First-principles data

## trigonal NbO9Sr3Ti2 (P-3m1), oxygen-site chlorine (Cl(O)) (next to 2 Ti), 1 in 27
PBEsol results
substitutional energy: 3.52 eV

## rhombohedral Mg3S2Se5Zn4 (R3m), sulfur-site antimony (Sb(S)) (next to 4 Zn), 1 in 6
r2SCAN results
substitutional energy: 2.76 eV

## tetragonal As5BGa2In2 (I-4m2), boron-site tellurium (Te(B)), 1 in 5
r2SCAN results
remark: doubtful
substitutional energy: -1.53 eV

## tetragonal BaCa3Pd (I4mm), palladium-site nickel (Ni(Pd)), 1 in 5
optPBE-vdW results
remark: doubtful: it includes the strain energy of another functional's geometry
substitutional energy: 1.19 eV

## trigonal AlGa3N2P2 (P3m1), nitrogen-site carbon (C(N)) (next to 1 Al and 3 Ga), 1 in 8
SCAN results
remark: doubtful: it includes the strain energy of another functional's geometry
substitutional energy: 1.89 eV

## rhombohedral SbSc2Te (R-3m), scandium-site zirconium (Zr(Sc)), 1 in 14
mBEEF results
remark: doubtful: it includes the strain energy of another functional's geometry
substitutional energy: 1.06 eV

## monoclinic Hf3S8Sn (P2/m), hafnium-site vanadium (site 1 of 2), 1 in 6
HSE06+D3(BJ) results
substitutional energy: 2.66 eV

## trigonal Au3BiIn4Sn (P3m1), indium-site zinc (Zn(In)) (site 4 of 4), 1 in 16
r2SCAN results
substitutional energy: 0.30 eV

## TiS2 (I41/amd), Se substituting for S, 1 in 32
AM05 results
remark: doubtful: it includes the strain energy of another functional's geometry
substitutional energy: 0.33 eV

## La3ZnN (R-3c), F substituting for N, 1 in 6
r2SCAN results
substitutional energy: -2.21 eV

## Ga3P2As (P3m1), Al substituting for Ga (site 2 of 6), 1 in 24
HSE06 results
remark: doubtful: it includes the strain energy of another functional's geometry
substitutional energy: -0.41 eV

## triclinic Rb2SSb2Se3 (P1), selenium-site bismuth (Bi(Se)) (site 2 of 3), 1 in 12
HSE06 results
substitutional energy: 2.25 eV

## Sc2InN3 (P4/mmm), S substituting for N (next to 1 In and 5 Sc), 1 in 24
HSE06 results
remark: doubtful: it includes the strain energy of another functional's geometry
substitutional energy: 1.37 eV

## tetragonal GePt2 (I4/mmm), germanium-site antimony (Sb(Ge)), 1 in 8
PBEsol results
substitutional energy: 0.71 eV

## MgMnAu2 (P4/mmm), Ag substituting for Mg, 1 in 8
SevenNet-l3i5 (machine-learned potential) results
substitutional energy: 0.66 eV

## Zn7Al (Fm-3m), Hg substituting for Al, 1 in 4
HSE06 results
substitutional energy: 0.26 eV